First-principles data

[r2SCAN, against HSE06's band edges] Mg4Zn2As3N9 in Cmc21, point defect V(Mg): defect donor level below the conduction band edge = 2.68 eV, acceptor charge transition level referenced to the VBM = 1.73 eV, energy separation between the deepest defect level and the nearest band edge = 1.73 eV
[r2SCAN, against HSE06's band edges] ZnBeSnSiN4 in Pc, point defect B(Si): defect donor level below the conduction band edge = 2.55 eV, acceptor charge transition level referenced to the VBM = 1.07 eV, energy separation between the deepest defect level and the nearest band edge = 1.07 eV
[r2SCAN+rVV10, against HSE06's band edges] MgBeC in P4/nmm, point defect H(i): defect donor level below the conduction band edge = 1.26 eV, acceptor charge transition level referenced to the VBM = 0.92 eV, energy separation between the deepest defect level and the nearest band edge = 0.92 eV, H⁺ interstitial formation energy at the valence band edge = 1.26 eV
[r2SCAN, against HSE06's band edges] AgZnAuSiTe4 in I-4, point defect H(i): defect donor level below the conduction band edge = 0.62 eV, acceptor charge transition level referenced to the VBM = 0.48 eV, energy separation between the deepest defect level and the nearest band edge = 0.48 eV, formation energy of interstitial H⁺ with the Fermi level at the valence band maximum (H2 gas reference) = 1.12 eV
[r2SCAN, against HSE06's band edges] MgCdZn2S4 in I-42m, point defect P(S): defect donor level below the conduction band edge = 2.51 eV, energy separation between the deepest defect level and the nearest band edge = 1.37 eV, dopant acceptor level above the VBM = 1.37 eV
[r2SCAN, against HSE06's band edges] alpha-lead orthovanadate, point defect Tl(Pb): defect donor level below the conduction band edge = 2.66 eV, dopant acceptor level above the VBM = 1.42 eV, energy separation between the deepest defect level and the nearest band edge = 1.42 eV
[r2SCAN, against HSE06's band edges] B4AsP3 in Pmn21, point defect H(i): defect donor level below the conduction band edge = 1.19 eV, acceptor charge transition level referenced to the VBM = 0.95 eV, energy separation between the deepest defect level and the nearest band edge = 0.75 eV, H⁺ interstitial formation energy at the valence band edge = 2.57 eV
[r2SCAN+rVV10, against HSE06's band edges] B4As3S4 in P-3, point defect H(i): defect donor level below the conduction band edge = 1.12 eV, acceptor charge transition level referenced to the VBM = 1.18 eV, energy separation between the deepest defect level and the nearest band edge = 0.92 eV, H⁺ interstitial formation energy at the valence band edge = 0.92 eV